{"compound": "reaction Mo(CH2CHCH2)Cp(CO)2(g) + 1/3 CH3OH(g) → Mo(s) + 8/3 CH2CCH2(g) + 1/3 HCHO(g) + 2 CO(g)", "method": "RPBE//rev-vdW-DF2", "remark": "this method missed its lab check, putting depositions too far uphill", "ΔE_elec of reaction [eV]": 5.00, "reaction free energy at 200 °C with each gas at 1 bar [eV]": 1.69, "reaction free energy at 300 °C with each gas at 1 bar [eV]": 1.08, "reaction free energy at 400 °C with each gas at 1 bar [eV]": 0.47}